DFT results

formula  space group  case  method  remark  result  lab value
Co3NiCu4  Fmm2  -  PET-OMat-S (machine-learned potential)  -  B_0 168 GPa  -
LiBa₃Nb₂O₉  P-3m1  neutral O monovacancy (V_O) (next to 2 Nb), supercell size: 45 atoms  BEEF-vdW  -  density of states N(E) averaged over approximately E_F ± 0.4 eV 0.504 states/eV per atom  -
CeTiGe  P4/nmm  (100) slab, film 10.0 angstroms in thickness  DFT-LDA  doubtful: it includes the strain energy of another functional's geometry  E_surf 1.7 J/m^2  -
scheelite-type YVO₄  -  Er substitutional on Y (Er_Y), 1-in-8 replacement  DFT (PBEsol)  -  net spin magnetization integrated over the cell 3 Bohr magnetons; largest atomic spin magnetic moment 2.885 Bohr magnetons  -
NiO  R-3m  -  mBEEF  -  largest atomic spin magnetic moment 1.552 Bohr magnetons  ordered moment 2 μB (rhombohedral, for Ni, neutron diffraction)
ScMoC2  P63/mmc  (11-20) surface, 6.2 Å film  r2SCAN meta-GGA  -  density of states N(E) averaged over approximately E_F ± 0.2 eV 0.538 states/eV per atom  -
tetragonal perovskite PbTiO₃  -  -  RS-DDH  -  photon energy at which the absorption coefficient reaches 10 μm⁻¹ 4.826 eV; optical reflectivity at a wavelength of 589 nm 16.83 %; optical constant n at 589 nm 2.391; k at 589 nm 0.000; optical constant n at 193 nm 3.003; k at 193 nm 1.549  refractive index 2.6977 (at 589 nm)
Ta₂O₅  Pmmn  Mn substitutional on Ta (Mn_Ta), doped with 25% manganese  PBE0  -  theoretical maximum bandgap in the neighbourhood of the Fermi energy 1.784 eV; theoretical HOMO-LUMO energy gap ΔE_HL 1.784 eV; net spin magnetization integrated over the cell 2 Bohr magnetons; largest atomic spin magnetic moment 2.823 Bohr magnetons  undoped Ta2O5 (phase not stated): band gap 4.2 eV (300 K)
SrNiF6  R-3m  (11-20) surface, 7.1 Å film  DFT (PBEsol)  -  theoretical E_g^dir 1.432 eV  -
PtPd₂Cu₉  P4/mmm  -  HSE06 hybrid DFT  -  density of states N(E) averaged over approximately E_F ± 0.4 eV 0.244 states/eV per atom  -
TiNb₃C₂N₂  I4/mmm  -  HISS  -  density of states N(E) averaged over approximately E_F ± 0.2 eV 0.319 states/eV per atom  -
CrAl2  I41/amd  (001) surface, 5.8 Å film  DFT-LDA  -  net magnetization 1.0 μB/atom  -